{"formula": "Fe₂PdPt", "sg": "Pmmm", "xc": "MACE-MPA-0 (machine-learned potential)", "remark": "without LO-TO splitting", "ω_max(Γ) [cm-1]": 203}
{"formula": "As₅Ga₆P", "sg": "P3m1", "xc": "GFN1-xTB (tight binding)", "remark": "without LO-TO splitting", "ω_max(Γ) [cm-1]": 316}